First-principles data

DFT-r2SCAN predicts that ZrGe₂O₆ (P3̄1m) has a quadrupole coupling size (Ge) of 7.02 MHz, a highest NQR line (Ge) of 1.17 MHz, a field gradient Vzz (O) of -8.57 ×10²¹ V/m², a field gradient's asymmetry (O) of 0.27, a quadrupole coupling size (O) of 5.30 MHz and a highest NQR line (O) of 1.57 MHz.
r2SCAN+rVV10 gives LiCaBi intermetallic (Pnma) a field gradient Vzz (Li) of 0.023 ×10²¹ V/m², a field gradient's asymmetry (Li) of 0.41, a quadrupole coupling size (Li) of 0.023 MHz, a highest NQR line (Li) of 0.012 MHz, a field gradient Vzz (Ca) of 0.91 ×10²¹ V/m² and a field gradient's asymmetry (Ca) of 0.35.
DFT-r2SCAN gives NaIn(SeO3)2 (Pnma) an electron mass (along b) of 0.51 m_e, an electron mass (along c) of 1.1 m_e and an electron mass (along a) of 2.1 m_e.
r2SCAN+rVV10 gives AgInSnSe4 (Imma) a bulk over shear modulus of 3.54, a longitudinal sound speed of 3.77 km/s, a transverse sound speed of 1.71 km/s, a mean sound speed of 1.92 km/s, a Debye temperature of 194 K and a minimum lattice thermal conductivity of 0.46 W/(m K).
DFT-r2SCAN predicts that BaCuAs2O7 (P21/c) has an energy of formation of -1.73 eV/atom.
DFT-r2SCAN predicts that La₆InSn intermetallic (P4/mmm) has an electrons per atom (filled shells, In 5p) of 2.2, a band centre from the Fermi level (filled shells, In 5p) of -1.15 eV, an electrons per atom (filled shells, Sn 5s) of 1.3, a band centre from the Fermi level (filled shells, Sn 5s) of -7.10 eV, an electrons per atom (filled shells, Sn 5p) of 2.9 and a band centre from the Fermi level (filled shells, Sn 5p) of -1.88 eV.
DFT-r2SCAN predicts that MgRhGa2 (P21/c) has an elastic constant (C44) of 60.3 GPa, an elastic constant (C55) of 66.1 GPa, an elastic constant (C66) of 53.2 GPa, an elastic constant (C15) of 2.0 GPa, an elastic constant (C25) of 10.2 GPa and an elastic constant (C35) of 19.3 GPa.
DFT-r2SCAN predicts that BaCeNiS₃ (barium cerium nickel sulfide) (Cmcm) has a mean electron mass of 17.00 m_e.
DFT-r2SCAN predicts that La₂Rh₃GaSi₄ (lanthanum rhodium gallium silicide) (P4̄m2) has a permittivity at 633 nm (ε1) of -1.2 and a permittivity at 633 nm (ε2) of 15.
DFT-r2SCAN gives Ti₂FeNiPd₂Al₂ (P4̄m2) a plasma frequency of 3.68 eV, a rms Fermi velocity of 3.60 ×10⁵ m/s, a resistivity times mean free path of 13.6 ×10⁻¹⁶ Ω m², a lowest plasma frequency of 3.67 eV, a highest plasma frequency of 3.70 eV and a resistivity times mean free path along best axis of 13.3 ×10⁻¹⁶ Ω m².
r2SCAN+U gives BaSnVF₆ (barium tin vanadium fluoride) (P1) a Curie temperature of 0.95 K, a mean field temperature of 1.2 K, a Curie Weiss temperature of 1.2 K, a magnon bandwidth of 0.36 meV, a spin wave stiffness of 1.1 meV Å² and an exchange stiffness of 0.01 pJ/m.
DFT-r2SCAN gives Ba₆PdCu intermetallic (P3̄1c) a volume of 51.8 Å³/atom.
r2SCAN+U predicts that KCdPuBr6 (P-31c) has a site moments (Pu) of 4.81 μB.
DFT-r2SCAN predicts that ScMgAgAl intermetallic (F4̄3m) has a states at the Fermi level of 0.35 per eV per atom.
r2SCAN+rVV10 gives Ag₃SiSe₄ (I4̄2m) an energy of formation of -0.23 eV/atom.
DFT-r2SCAN gives MgGa₉Al₂ intermetallic (P6/mmm) a states at the Fermi level per eV per atom of its element (Ga 4s) of 0.12, a states at the Fermi level per eV per atom of its element (Ga 4p) of 0.31 and a states at the Fermi level per eV per atom of its element (Al 3p) of 0.25.